DFT results

## Y5AgTe4 in I4/m, No. 87, (001) surface plane, outermost layer Y5AgTe4, subsurface Y5AgTe4
r2SCAN+rVV10 results
surface relaxation Δz of the outer Te atoms (relative to the slab center, outward positive): 0.27 Å
surface relaxation Δz of the outer Ag atoms (relative to the slab center, outward positive): -0.18 Å

## CaCuRhO4 in Imma, No. 74, (110) surface plane, outermost layer a half-occupied layer of Ca, subsurface 2 O
r2SCAN results
surface relaxation Δz of the outer Ca atoms (relative to the slab center, outward positive): -0.06 Å

## betaII-Li2MnSiO4, (120) surface plane, outermost layer Li, subsurface MnO, O and LiO
r2SCAN+U results
surface relaxation Δz of the outer Li atoms (relative to the slab center, outward positive): -0.13 Å

## GaV2O6 in Cm, No. 8, (010) surface plane, outermost layer GaV2O6, subsurface GaV2O6
r2SCAN+U results
surface relaxation Δz of the outer Ga atoms (relative to the slab center, outward positive): -0.32 Å
surface relaxation Δz of the outer V atoms (relative to the slab center, outward positive): 0.10 Å

## K3HSe2O8 in C2/c, No. 15, (001) surface plane, outermost layer a half-occupied layer of K, subsurface K and 2 O
r2SCAN results
surface relaxation Δz of the outer K atoms (relative to the slab center, outward positive): -0.21 Å

## YNi2Al3 in P6/mmm, No. 191, (10-10) surface plane, outermost layer a half-occupied layer of Al, subsurface Ni
r2SCAN results
surface relaxation Δz of the outer Al atoms (relative to the slab center, outward positive): -0.12 Å

## CaTiN2 in Pmmn, No. 59, (001) surface plane, outermost layer Ca, subsurface N
r2SCAN results
surface relaxation Δz of the outer Ca atoms (relative to the slab center, outward positive): -0.03 Å

## BiGa2S4 in P4/nnc, No. 126, (110) surface plane, outermost layer a half-occupied layer of Bi, subsurface S
r2SCAN results
surface relaxation Δz of the outer Bi atoms (relative to the slab center, outward positive): -0.45 Å

## TbCu4Al8 in I4/mmm, No. 139, (110) surface plane, outermost layer a half-occupied layer of TbCu2, subsurface 2 Al
r2SCAN results
surface relaxation Δz of the outer Cu atoms (relative to the slab center, outward positive): -0.32 Å
surface relaxation Δz of the outer Tb atoms (relative to the slab center, outward positive): -0.17 Å

## In4Se3 in Pnnm, No. 58, (100) surface plane, outermost layer In, subsurface In and InSe
r2SCAN+rVV10 results
surface relaxation Δz of the outer In atoms (relative to the slab center, outward positive): -0.85 Å

## Gd2Cu2Cd in P4/mbm, (110) surface, ending in half a plane of Cd over Gd
r2SCAN results
surface relaxation Δz of the outer Cd atoms (relative to the slab center, outward positive): -0.28 Å

## 3R-AgScO2, (01-12) surface plane, outermost layer O, subsurface AgSc
r2SCAN results
surface relaxation Δz of the outer O atoms (relative to the slab center, outward positive): -0.12 Å

## Zr2SeS3 in C2/m, No. 12, (40-1) surface plane, outermost layer Se, subsurface S, Zr and S
r2SCAN+rVV10 results
surface relaxation Δz of the outer Se atoms (relative to the slab center, outward positive): -0.17 Å

## BaAu2S2 in I4_1/amd, No. 141, (103) surface plane, outermost layer a half-occupied layer of Au, subsurface S
r2SCAN+rVV10 results
surface relaxation Δz of the outer Au atoms (relative to the slab center, outward positive): -1.11 Å

## Ba2La2NiTe2O12 in R-3, No. 148, (0001) surface plane, outermost layer Ba, subsurface 3 O
r2SCAN+U results
surface relaxation Δz of the outer Ba atoms (relative to the slab center, outward positive): -0.21 Å

## HfMnSb2 in P-3m1, No. 164, (01-11) surface plane, outermost layer a half-occupied layer of Mn, subsurface Sb
r2SCAN results
surface relaxation Δz of the outer Mn atoms (relative to the slab center, outward positive): -2.39 Å

## Ti5TaO12 in C2/m, No. 12, (010) surface plane, outermost layer 3 O, subsurface Ti5TaO6
r2SCAN results
surface relaxation Δz of the outer O atoms (relative to the slab center, outward positive): 0.06 Å

## MgHg3Te4 in Pmn21, (110) surface, ending in HgTe over HgTe, HgTe and MgTe
r2SCAN+rVV10 results
surface relaxation Δz of the outer Te atoms (relative to the slab center, outward positive): 0.14 Å
surface relaxation Δz of the outer Hg atoms (relative to the slab center, outward positive): -0.70 Å

## Sm5Ir2 in C2/c, No. 15, (001) surface plane, outermost layer a half-occupied layer of Sm, subsurface Sm and SmIr
r2SCAN results
surface relaxation Δz of the outer Sm atoms (relative to the slab center, outward positive): -0.14 Å

## YZnPO in R-3m, (10-14) surface, ending in ZnO over P
r2SCAN results
surface relaxation Δz of the outer O atoms (relative to the slab center, outward positive): -0.27 Å
surface relaxation Δz of the outer Zn atoms (relative to the slab center, outward positive): -0.35 Å

## HfGeSe in P4/nmm, No. 129, (001) surface plane, outermost layer Se, subsurface Hf
r2SCAN results
surface relaxation Δz of the outer Se atoms (relative to the slab center, outward positive): 0.11 Å

## Zn2SnGeN4 in Pmn2_1, No. 31, (010) surface plane, outermost layer Zn2N2, subsurface SnGeN
r2SCAN results
surface relaxation Δz of the outer N atoms (relative to the slab center, outward positive): -0.01 Å
surface relaxation Δz of the outer Zn atoms (relative to the slab center, outward positive): -0.27 Å

## NdRhSi2 in Cmcm, (001) surface, ending in NdRhSi2 over NdRhSi2
r2SCAN results
surface relaxation Δz of the outer Nd atoms (relative to the slab center, outward positive): -0.10 Å
surface relaxation Δz of the outer Rh atoms (relative to the slab center, outward positive): 0.05 Å

## Y2NbRu2 in Immm, No. 71, (011) surface plane, outermost layer Y, subsurface Ru
r2SCAN results
surface relaxation Δz of the outer Y atoms (relative to the slab center, outward positive): -0.04 Å